Relaxed structures from a DFT study of SiBr3I adsorbed on Si/Ti-terminated C54-TiSi2(131) (axes a < b < c)

They can include metastable forms and reference structures, such as a clean host or a free molecule. Learned potentials proposed many of the starting structures, and made any amorphous part.

A slab (Br3ISi49Ti24), relaxed in rev-vdW-DF2 with the first 36 atoms held:
77
Lattice="11.2998 0 0 -0.3276 9.7828 0 0 0 25" pbc="T T F"
Ti 2.534 0.134 6.02
Si -0.004 1.211 6
Si 8.731 2.317 6.04
Ti 6.192 3.394 6.02
Si 3.653 4.472 6
Si 1.088 5.578 6.04
Ti 9.849 6.655 6.02
Si 7.311 7.733 6
Si 4.746 8.839 6.04
Si 6.667 0.95 6.575
Si 4.103 2.057 6.615
Ti 1.564 3.134 6.596
Si 10.325 4.211 6.575
Si 7.76 5.317 6.615
Ti 5.221 6.395 6.596
Si 2.682 7.472 6.575
Si 0.117 8.578 6.615
Ti 8.879 9.656 6.596
Si 4.083 0.167 8.302
Si 1.518 1.274 8.342
Ti 10.279 2.351 8.322
Si 7.74 3.428 8.302
Si 5.175 4.535 8.342
Ti 2.636 5.612 8.322
Si 0.098 6.689 8.302
Si 8.832 7.796 8.342
Ti 6.294 8.873 8.322
Si 8.189 1.013 8.918
Ti 5.651 2.09 8.898
Si 3.112 3.168 8.878
Si 0.547 4.274 8.918
Ti 9.308 5.351 8.898
Si 6.769 6.428 8.878
Si 4.204 7.535 8.918
Ti 1.666 8.612 8.898
Si 10.427 9.69 8.878
Si 0.524 2.401 10.624
Ti 6.729 4.572 10.625
Si 4.168 5.637 10.638
Si 7.826 8.913 10.632
Si 5.596 0.242 10.695
Ti 3.048 1.305 10.663
Si 9.254 3.515 10.672
Si 1.582 6.774 10.694
Ti 10.368 7.861 10.652
Ti 9.725 1.053 11.182
Si 7.231 2.135 11.173
Si 4.645 3.224 11.207
Si 10.838 5.415 11.175
Ti 5.741 7.544 11.181
Si 3.203 8.62 11.16
Si 0.943 0.013 11.279
Ti 2.077 4.314 11.318
Si 8.265 6.526 11.293
Ti 7.144 0.308 12.899
Si 1.951 2.397 12.946
Ti 10.809 3.549 12.89
Si 8.348 4.549 12.869
Si 5.774 5.694 12.903
Si 0.653 7.85 12.886
Si 9.317 8.998 12.944
Si 4.647 1.359 12.962
Ti 3.201 6.786 12.982
Si 3.781 4.199 13.337
Si 4.743 8.748 13.327
Ti 6.239 3.251 13.432
Si 7.225 7.621 13.445
Si 11.152 1.071 13.49
Si 8.764 2.132 13.538
Si 1.002 5.515 13.524
Ti 2.535 0.007 13.595
Ti 9.816 6.551 13.596
I 4.228 6.639 15.743
Si 1.609 5.813 15.901
Br 9.652 6.599 15.99
Br 2.074 9.749 15.971
Br 1.976 3.538 16.283

A slab (Br3ISi49Ti24), relaxed in rev-vdW-DF2 with the first 36 atoms held:
77
Lattice="11.2998 0 0 -0.3276 9.7828 0 0 0 25" pbc="T T F"
Ti 2.534 0.134 6.02
Si -0.004 1.211 6
Si 8.731 2.317 6.04
Ti 6.192 3.394 6.02
Si 3.653 4.472 6
Si 1.088 5.578 6.04
Ti 9.849 6.655 6.02
Si 7.311 7.733 6
Si 4.746 8.839 6.04
Si 6.667 0.95 6.575
Si 4.103 2.057 6.615
Ti 1.564 3.134 6.596
Si 10.325 4.211 6.575
Si 7.76 5.317 6.615
Ti 5.221 6.395 6.596
Si 2.682 7.472 6.575
Si 0.117 8.578 6.615
Ti 8.879 9.656 6.596
Si 4.083 0.167 8.302
Si 1.518 1.274 8.342
Ti 10.279 2.351 8.322
Si 7.74 3.428 8.302
Si 5.175 4.535 8.342
Ti 2.636 5.612 8.322
Si 0.098 6.689 8.302
Si 8.832 7.796 8.342
Ti 6.294 8.873 8.322
Si 8.189 1.013 8.918
Ti 5.651 2.09 8.898
Si 3.112 3.168 8.878
Si 0.547 4.274 8.918
Ti 9.308 5.351 8.898
Si 6.769 6.428 8.878
Si 4.204 7.535 8.918
Ti 1.666 8.612 8.898
Si 10.427 9.69 8.878
Si 0.531 2.393 10.638
Si 4.171 5.645 10.622
Si 5.604 0.248 10.689
Ti 3.048 1.336 10.655
Si 9.265 3.512 10.688
Ti 6.708 4.577 10.69
Si 1.609 6.781 10.684
Ti 10.357 7.858 10.663
Si 7.821 8.907 10.665
Ti 9.75 1.023 11.106
Si 7.216 2.117 11.178
Ti 2.085 4.303 11.229
Si 10.881 5.421 11.183
Ti 5.738 7.546 11.225
Si 3.238 8.68 11.21
Si 4.602 3.265 11.272
Si 8.267 6.516 11.283
Si 0.642 9.778 11.285
Si 4.605 1.296 12.822
Ti 10.824 3.572 12.888
Si 8.34 4.56 12.924
Ti 3.154 6.789 12.882
Si 0.686 7.798 12.86
Ti 7.101 0.342 13.023
Si 2.039 2.456 13.006
Si 5.625 5.703 12.985
Si 9.339 9.033 12.982
Si 11.21 1.089 13.402
Si 8.87 2.112 13.351
Si 7.296 7.572 13.433
Ti 6.224 3.222 13.5
Si 3.601 4.33 13.522
Ti 9.853 6.542 13.459
Si 4.695 8.667 13.524
Si 1.096 5.409 13.56
Ti 2.212 9.77 13.6
I 6.546 1.577 15.687
Br 1.027 9.206 15.935
Si 3.616 0.526 15.967
Br 3.069 2.375 17.168
Br 4.201 8.833 17.443

A slab (Br3ISi49Ti24), relaxed in rev-vdW-DF2 with the first 36 atoms held:
77
Lattice="11.2998 0 0 -0.3276 9.7828 0 0 0 25" pbc="T T F"
Ti 2.534 0.134 6.02
Si -0.004 1.211 6
Si 8.731 2.317 6.04
Ti 6.192 3.394 6.02
Si 3.653 4.472 6
Si 1.088 5.578 6.04
Ti 9.849 6.655 6.02
Si 7.311 7.733 6
Si 4.746 8.839 6.04
Si 6.667 0.95 6.575
Si 4.103 2.057 6.615
Ti 1.564 3.134 6.596
Si 10.325 4.211 6.575
Si 7.76 5.317 6.615
Ti 5.221 6.395 6.596
Si 2.682 7.472 6.575
Si 0.117 8.578 6.615
Ti 8.879 9.656 6.596
Si 4.083 0.167 8.302
Si 1.518 1.274 8.342
Ti 10.279 2.351 8.322
Si 7.74 3.428 8.302
Si 5.175 4.535 8.342
Ti 2.636 5.612 8.322
Si 0.098 6.689 8.302
Si 8.832 7.796 8.342
Ti 6.294 8.873 8.322
Si 8.189 1.013 8.918
Ti 5.651 2.09 8.898
Si 3.112 3.168 8.878
Si 0.547 4.274 8.918
Ti 9.308 5.351 8.898
Si 6.769 6.428 8.878
Si 4.204 7.535 8.918
Ti 1.666 8.612 8.898
Si 10.427 9.69 8.878
Ti 3.043 1.329 10.639
Si 0.524 2.388 10.623
Si 4.172 5.647 10.627
Si 5.636 0.241 10.669
Si 9.257 3.517 10.687
Ti 6.707 4.58 10.681
Si 1.6 6.783 10.693
Ti 10.361 7.857 10.678
Si 7.831 8.909 10.67
Ti 9.754 1.037 11.167
Si 7.233 2.128 11.217
Si 4.609 3.262 11.246
Ti 2.095 4.297 11.168
Si 10.879 5.413 11.204
Ti 5.738 7.542 11.191
Si 3.252 8.672 11.188
Si 0.956 -0.001 11.283
Si 8.267 6.511 11.315
Si 4.599 1.289 12.76
Ti 10.81 3.538 12.884
Si 8.325 4.525 12.91
Ti 3.139 6.78 12.876
Si 0.686 7.784 12.898
Ti 7.087 0.343 13.046
Si 1.982 2.474 12.958
Si 5.637 5.704 12.998
Si 9.285 9.025 12.982
Si 7.219 7.585 13.44
Ti 2.556 0.002 13.485
Si -0.016 1.04 13.507
Si 8.876 2.062 13.493
Ti 6.195 3.201 13.517
Si 3.595 4.307 13.454
Si 1.141 5.322 13.522
Si 4.704 8.632 13.491
Ti 9.833 6.543 13.598
Br 6.155 1.558 15.543
Si 3.519 0.954 15.705
I 9.879 6.709 16.192
Br 2.956 2.847 16.808
Br 3.428 9.191 17.347

A slab (Br3ISi49Ti24), relaxed in rev-vdW-DF2 with the first 36 atoms held:
77
Lattice="11.2998 0 0 -0.3276 9.7828 0 0 0 25" pbc="T T F"
Ti 2.534 0.134 6.02
Si -0.004 1.211 6
Si 8.731 2.317 6.04
Ti 6.192 3.394 6.02
Si 3.653 4.472 6
Si 1.088 5.578 6.04
Ti 9.849 6.655 6.02
Si 7.311 7.733 6
Si 4.746 8.839 6.04
Si 6.667 0.95 6.575
Si 4.103 2.057 6.615
Ti 1.564 3.134 6.596
Si 10.325 4.211 6.575
Si 7.76 5.317 6.615
Ti 5.221 6.395 6.596
Si 2.682 7.472 6.575
Si 0.117 8.578 6.615
Ti 8.879 9.656 6.596
Si 4.083 0.167 8.302
Si 1.518 1.274 8.342
Ti 10.279 2.351 8.322
Si 7.74 3.428 8.302
Si 5.175 4.535 8.342
Ti 2.636 5.612 8.322
Si 0.098 6.689 8.302
Si 8.832 7.796 8.342
Ti 6.294 8.873 8.322
Si 8.189 1.013 8.918
Ti 5.651 2.09 8.898
Si 3.112 3.168 8.878
Si 0.547 4.274 8.918
Ti 9.308 5.351 8.898
Si 6.769 6.428 8.878
Si 4.204 7.535 8.918
Ti 1.666 8.612 8.898
Si 10.427 9.69 8.878
Si 0.534 2.409 10.646
Ti 6.727 4.584 10.643
Si 4.17 5.649 10.61
Si 7.831 8.915 10.614
Si 5.584 0.24 10.68
Ti 3.06 1.329 10.666
Si 9.254 3.517 10.691
Si 1.607 6.769 10.688
Ti 10.357 7.842 10.668
Si 7.218 2.126 11.137
Si 4.654 3.229 11.184
Si 10.834 5.392 11.183
Ti 5.739 7.557 11.182
Si 3.227 8.651 11.192
Si 0.659 9.757 11.164
Ti 9.729 1.049 11.262
Ti 2.095 4.316 11.325
Si 8.26 6.533 11.27
Ti 7.11 0.257 12.869
Si 4.671 1.303 12.919
Si 8.303 4.619 12.915
Si 5.724 5.708 12.887
Ti 3.158 6.779 12.935
Si 0.643 7.883 12.922
Si 2.022 2.433 13
Ti 10.79 3.481 12.97
Si 9.226 8.954 12.967
Si 0.09 0.842 13.271
Si 8.549 2.201 13.349
Ti 6.207 3.266 13.407
Si 3.807 4.199 13.4
Si 0.953 5.502 13.363
Si 4.759 8.645 13.436
Ti 9.826 6.559 13.543
Si 7.196 7.595 13.503
Ti 2.23 9.781 13.621
Br 10.416 2.877 15.589
Si 0.485 4.912 15.695
I 3.628 5.858 15.663
Br 2.557 0.117 16.015
Br 9.932 6.61 16.061

A slab (Br3ISi49Ti24), relaxed in rev-vdW-DF2 with the first 36 atoms held:
77
Lattice="11.2998 0 0 -0.3276 9.7828 0 0 0 25" pbc="T T F"
Ti 2.534 0.134 6.02
Si -0.004 1.211 6
Si 8.731 2.317 6.04
Ti 6.192 3.394 6.02
Si 3.653 4.472 6
Si 1.088 5.578 6.04
Ti 9.849 6.655 6.02
Si 7.311 7.733 6
Si 4.746 8.839 6.04
Si 6.667 0.95 6.575
Si 4.103 2.057 6.615
Ti 1.564 3.134 6.596
Si 10.325 4.211 6.575
Si 7.76 5.317 6.615
Ti 5.221 6.395 6.596
Si 2.682 7.472 6.575
Si 0.117 8.578 6.615
Ti 8.879 9.656 6.596
Si 4.083 0.167 8.302
Si 1.518 1.274 8.342
Ti 10.279 2.351 8.322
Si 7.74 3.428 8.302
Si 5.175 4.535 8.342
Ti 2.636 5.612 8.322
Si 0.098 6.689 8.302
Si 8.832 7.796 8.342
Ti 6.294 8.873 8.322
Si 8.189 1.013 8.918
Ti 5.651 2.09 8.898
Si 3.112 3.168 8.878
Si 0.547 4.274 8.918
Ti 9.308 5.351 8.898
Si 6.769 6.428 8.878
Si 4.204 7.535 8.918
Ti 1.666 8.612 8.898
Si 10.427 9.69 8.878
Si 0.514 2.384 10.622
Si 7.846 8.915 10.638
Si 5.607 0.251 10.688
Ti 3.051 1.315 10.69
Si 9.252 3.52 10.684
Ti 6.7 4.597 10.663
Si 4.163 5.646 10.664
Si 1.619 6.769 10.688
Ti 10.363 7.858 10.655
Ti 5.766 7.545 11.106
Ti 9.727 1.042 11.229
Si 7.224 2.16 11.183
Ti 2.08 4.285 11.224
Si 10.88 5.419 11.21
Si 3.231 8.639 11.178
Si 0.945 0.004 11.272
Si 4.61 3.255 11.284
Si 8.285 6.517 11.285
Si 0.62 7.817 12.821
Ti 7.167 0.311 12.888
Si 4.683 1.298 12.924
Ti 10.796 3.528 12.882
Si 8.328 4.536 12.859
Si 1.968 2.441 12.984
Si 5.682 5.772 12.982
Ti 3.116 6.864 13.023
Si 9.354 8.977 13.006
Si 3.639 4.312 13.432
Si 7.226 7.61 13.402
Si 4.886 8.633 13.351
Si 11.244 1.069 13.522
Ti 6.196 3.281 13.459
Si 1.038 5.405 13.523
Ti 2.239 9.744 13.5
Si 8.739 2.148 13.561
Ti 9.855 6.508 13.601
I 2.559 8.101 15.687
Br 8.672 5.935 15.933
Si 10.933 7.044 15.967
Br 10.379 8.887 17.173
Br 0.548 5.565 17.439
